[TASK] an O vacancy near the interface of orthorhombic HfO2(100) on amorphous Al2O3, 4.6 Å into the orthorhombic HfO2 from interface 2, at a site bonded to 3 Hf (remark: one site in one model; shallow levels aren't counted): stable charge with the Fermi level at the VBM of orthorhombic HfO2 = 2 e, stable charge with the Fermi level at the CBM of orthorhombic HfO2 = -2 e